{"formula": "a-InGaZnO (In:Ga:Zn = 1:4:1)", "case": "Ga atom (bonded to 5 O at 1.83 to 2.17 Å) (the lower in coupling of 2 such), pristine, quenched model 7", "xc": "LAK on r2SCAN geometries", "remark": "such values missed their lab check; a learned potential made the glass", "quadrupole coupling C_Q of ⁷¹Ga [MHz]": 18.0}
{"formula": "monoclinic ZrO2", "sg": "P21/c", "case": "fluorine dopant on an oxygen site next to a silicon dopant on a zirconium site, charge -1, on the O site with 4 Zr at 2.15 to 2.27 Å, atom: Zr with 6 O at 2.01 to 2.22 Å and 1 F at 2.21 Å, 2.2 Å from the defect", "xc": "r2SCAN ΔSCF", "remark": "such values missed their lab check, which had only other elements; less sure, as charge may have moved towards the hole", "core-level Zr 3d binding-energy shift (relative to the perfect crystal) [eV]": -0.48, "final-state (screening) part of the Zr 3d shift (relative to the perfect crystal) [eV]": -0.35}
{"formula": "a-InGaZnO4 cooled at a rate of 3 × 10¹² K/s", "case": "metal atom (of those within 4 Å) whose 1s level changes most at interstitial H (charge +1)", "xc": "LAK ΔSCF on r2SCAN geometries", "remark": "not checked against measurements; a learned potential made the glass; without the cell's charged background, about 0.2 eV higher per unit of positive charge; some sites include a lasting rearrangement of the glass", "core-level Ga 2p binding-energy shift (relative to its element's mean in the defect-free film, mean over 8 sites where that is Ga) [eV]": 0.03, "core-level Ga 2p binding-energy shift (relative to its element's mean in the defect-free film, lowest of 8 sites where that is Ga) [eV]": -0.55, "core-level Ga 2p binding-energy shift (relative to its element's mean in the defect-free film, highest of 8 sites where that is Ga) [eV]": 0.49, "core-level In 3d binding-energy shift (relative to its element's mean in the defect-free film, mean over 18 sites where that is In) [eV]": 0.21, "core-level In 3d binding-energy shift (relative to its element's mean in the defect-free film, lowest of 18 sites where that is In) [eV]": -0.12, "core-level In 3d binding-energy shift (relative to its element's mean in the defect-free film, highest of 18 sites where that is In) [eV]": 0.63}
{"formula": "pristine Co(0001)", "case": "band of the in-plane vibration of H bonded to three Co (2 modes per cell) at the reacting site after the step aniline → NHPh* + H* (aniline dissociates at a bond to H), 0.8 nm² surface cell", "xc": "PBEsol", "remark": "not checked against measurements; the product may have lower forms", "infrared intensity (per cell, field normal to the surface) [km/mol]": 0.2}
{"formula": "zinc-blende BN", "case": "interstitial iron atom, charge state +1, 1 unpaired electron, free-carrier scattering neglected, defect concentration 1 × 10²⁰ cm⁻³, T = 300 K, RTA", "xc": "HSE06 (partly with r2SCAN force constants) + T-matrix and Boltzmann transport", "remark": "the same calculation in r2SCAN missed its lab check on dopants that give free carriers; the defect's scattering is probably a little low; leaves out scattering by the defect's spin or reorientation; from a small supercell, whose images affect the defect strongly; rough, as a distortion around the defect is nearly unstable", "phonon frequency (below which 50% of the heat is carried) [THz]": 11, "phonon mean free path (below which 50% of the heat is carried) [nm]": 45}
{"formula": "hydroxylated anatase TiO2(001) surface (4.7 terminal OH/nm²)", "case": "C atom (in C6H16N2Ti; bonded to 3 H and N; 2.2 Å above the adsorbate-free surface's top heavy atom) of the adsorbed product of the step O-H* + O-Ti(NEtMe)3* → (O)2Ti(NEtMe)2* + HNEtMe (earlier: Ti(NEtMe)4 binds at O-H and loses NEtMe as HNEtMe), coverage = 0.78/nm2", "xc": "HSE06 ΔSCF on r2SCAN+rVV10 geometries", "remark": "its lab check passed, but had no case like this; the real surface's full reconstruction is left out; the product may have lower forms", "core-level C 1s binding energy (from the vacuum level of the adsorbate-free surface, calibrated to one measured line) [eV]": 290.56}
{"formula": "amorphous In-Zn oxide (In:Zn = 5:1)", "case": "O atom (bonded to 3 In and 1 Zn at 2.02 to 2.30 Å), defect-free, quenched sample 5", "xc": "r2SCAN with semicore states", "remark": "such values missed their lab check; a learned potential made the glass", "quadrupole coupling C_Q of ¹⁷O [MHz]": -2.33}
{"formula": "S-substituted cubic BN (F-43m) ([S] = 1.3×10²¹ cm⁻³, 1.56% of N sites)", "case": "periodically repeated neutral dopants, lattice constants fixed at the undoped r2SCAN values, no SOC", "xc": "TASK on r2SCAN geometries", "remark": "the same calculation in HSE06 missed its lab check", "calculated change in the band gap on doping (between the host-like band edges) [eV]": -0.179}
{"formula": "diffusion of the pair of substitutional Sn and a vacancy on Si sites along the (211) twin boundary in C11b MoSi2", "xc": "PBEsol", "remark": "not checked against measurements", "migration barrier (along [1-20]) [eV]": 2.24, "migration barrier (along [21-5]) [eV]": 2.24, "migration barrier in the easiest direction minus the bulk's [eV]": 1.38}
{"formula": "O3 adsorbed on a bare IrO2(110) slab", "case": "intact molecule, surface coverage 0.83 nm^-2", "xc": "r2SCAN+rVV10", "remark": "the thin slab distorts", "deformation energy of the surface [eV]": 0.50, "deformation energy of the adsorbate [eV]": 1.10, "interaction energy of the deformed adsorbate and surface [eV]": -5.49, "nonlocal dispersion term of the adsorption energy [eV]": -0.28, "zero-point energy change on adsorption [eV]": 0.03, "highest harmonic wavenumber of the adsorbate [cm-1]": 856}
{"formula": "gas-phase ligand-exchange reaction HfH2F2 + SiH4 → HfH3F + SiH3F", "xc": "r2SCAN-D4//ωB97X-D3(BJ)", "remark": "not checked against measurements; the saddle lies below the separated products", "activation enthalpy at 298 K (from separated reactants, singlet path) [kJ/mol]": 94.1}
{"formula": "Ge (Fd-3m) with Cd on 1.56% of the Ge sites (6.8×10²⁰ cm⁻³)", "case": "periodic array of neutral dopants, at the undoped r2SCAN lattice, no spin-orbit coupling, conduction band edge taken at L", "xc": "TASK on r2SCAN geometries", "remark": "not checked against measurements", "shift on doping of the lowest level into which the valence band edge splits [eV]": -0.719, "spectral weight of the lowest level into which the valence band edge splits [%]": 18, "shift on doping of the second-lowest level into which the valence band edge splits [eV]": 0.304, "spectral weight of the second-lowest level into which the valence band edge splits [%]": 80}
{"formula": "non-crystalline GeS2", "case": "reaction Ge-S + NH3 → Ge-NH2 + H-S of one molecule with one Ge-S bond, product of attack on Ge with 3 S ligands, at one bond of length 2.15 Å selected for a low TS, leaving S attached to 2 Ge at 105° relative to the bond", "xc": "r2SCAN+rVV10", "remark": "a learned potential made the glass; other bonds change too", "distance from the attacked Ge to the leaving S [Å]": 3.60, "distance from the attacked Ge to the molecule's N [Å]": 1.82, "distance from the molecule's N to the transferred H [Å]": 3.62, "distance from the leaving S to the transferred H [Å]": 1.35}
{"formula": "aqueous [Ru(C2H4NO2)3]", "case": "octahedral, doublet, ligand bound by 3 amine N and 3 carboxyl O; ligand, in any protonation state: glycinate", "xc": "B3LYP-D4/C-PCM with no outer waters", "N-H bond length of the most positive H [Å]": 1.024, "zero-point energy [kJ/mol]": 562.5, "coordination number of Ru": 6}
{"formula": "first intermediate in the aqueous oxidation of the Si-H bond of Si(CH3)3-H (a cluster model of hydrogen-rich SiC or SiCO) by HO2⁻", "case": "3 further explicit waters, etchant at 1 mol/L, multistep oxidation; at this point: adduct", "xc": "ωB97M-V/SMD//B3LYP-D4", "Si-H Wiberg bond order (bond to the leaving group)": 0.59, "intrinsic atomic orbital charge on the central Si [e]": 1.30, "intrinsic atomic orbital charge on the leaving H [e]": -0.38, "Si-O Wiberg bond order (new bond)": 0.41}
{"formula": "vacuum-separated HfO2 (001) slab containing 6 cation planes and constructed from the antipolar orthorhombic structure (space group Pbca)", "case": "bare surfaces, (hkl) referred to 10.0 × 5.2 × 5.0 Å, 1 Ti-for-Hf substitution per 52 Å² cell, dopants in the second cation layer", "xc": "r2SCAN on r2SCAN+rVV10 geometries", "remark": "not checked against measurements", "solution energy (taking up rutile TiO2 and giving off monoclinic HfO2) [eV per Ti]": 0.300, "change on doping in the vacuum-level step (face near the dopants minus far face) [eV]": -0.20}
{"formula": "one H atom on free-standing monolayer h-BN with a single N vacancy", "case": "the relaxed defect's two sides differ, and one is called the upper", "xc": "rev-vdW-DF2 on r2SCAN+rVV10 geometries", "remark": "r2SCAN+rVV10 missed the one such barrier measured; partly strain, at r2SCAN+rVV10's lattice constant", "energy relative to the free atom (at the transition state for passing through) [eV]": -2.20, "energy relative to ½ H2 (at the transition state for passing through) [eV]": 0.22, "energy relative to an adatom on the pristine sheet (at the transition state for passing through) [eV]": -2.13}
{"formula": "aqueous cleavage of the Ga-N bond of [Ga(OH)3-NH2]⁻ (a cluster model of GaN in an alkali) by F⁻", "case": "explicit solvation by 3 further H2O, 1 mol dm⁻³ etchant, mechanism in which the metal first coordinates the new ligand", "xc": "ωB97M-V/C-PCM//B3LYP-D4", "remark": "this method missed its lab check; the change with temperature is unreliable; continuum solvation is poor at so high a charge; the metal has fewer neighbors than in many solids, so may react far more easily than its film; the metal may hold too few waters; ωB97M-V's barriers on metals are below measured ones", "log10 of the Eyring rate per bond in s⁻¹ (80 °C, 1 mol/L of etchant)": 2.6}
{"formula": "(001) surface of SnF4", "case": "reaction Sn(NMe3)* + 4 F* → Sn vacancy + SnF4(NMe3)(g) at a top Sn atom (originally bonded to 6 F), 1.65 nm² supercell", "xc": "r2SCAN+rVV10", "remark": "not checked against measurements", "desorption energy of the etch product [eV]": 4.84}
{"formula": "AlN (space group P63mc) doped with 3.0×10²¹ cm⁻³ Ge (6.25% of the Al sublattice)", "case": "ordered doping, neutral 3m-symmetry centers, lattice parameters constrained to those of the undoped r2SCAN crystal", "xc": "r²SCAN", "remark": "not checked against measurements", "mean nearest-neighbor distance of Ge [Å]": 1.993, "shortest nearest-neighbor distance of Ge [Å]": 1.977, "longest nearest-neighbor distance of Ge [Å]": 2.042, "displacement of Ge from the lattice site [Å]": 0.02, "mean nearest-neighbor distance of the replaced atom in the undoped host [Å]": 1.891}
{"formula": "ZrB2", "sg": "P6/mmm", "case": "vacancy-mediated migration of bismuth, occupying the Zr lattice site, associated with a missing Zr atom", "xc": "optB86b-vdW on r2SCAN geometries", "remark": "not checked against measurements; may not be converged with the cell's size", "solute-vacancy binding energy (positive if they attract) [eV]": 0.51}
{"formula": "H_i in a-In-Ga-Sn-O (In:Ga:Sn = 4:1:1)", "case": "realization no. 3 of the 155-atom cell", "xc": "HSE06 (relaxed in HSE06)", "remark": "a learned potential made the glass; not checked against measurements; the RPA puts such levels lower in energy", "transition level below conduction band (+1/-1, between each charge's most stable site, counting only the hydride at -1) [eV]": -1.31, "transition level below conduction band (+1/-1, between each charge's most stable site) [eV]": -0.59}
{"formula": "surface dissociation step CH2CH* + * → CH2C* + H* on Hf/N-terminated HfN(100)", "xc": "r2SCAN+rVV10//rev-vdW-DF2", "remark": "not checked against measurements", "reaction energy (each species adsorbed separately) [eV]": 0.43}
{"formula": "Si(100)-(2×1) slab with one OH at the same end of every dimer in a row and one H at the opposite end", "case": "C atom (in C3HCoNO4; bonded to O and Co; one of 3 alike) of reacted Co(CO)3(NO) (turned into C3HCoNO4 (with H from the slab, on Si)), coverage = 0.85/nm2", "xc": "HSE06 ΔSCF on r2SCAN+rVV10 geometries", "remark": "not checked against measurements; the surface is metastable, as it has a lower form; other products may be lower; less sure, as electrons probably drifted into a level that the hole pulls down", "core-level C 1s binding-energy shift (relative to C bonded to O and Co in gaseous Co(CO)3(NO)) [eV]": -2.35}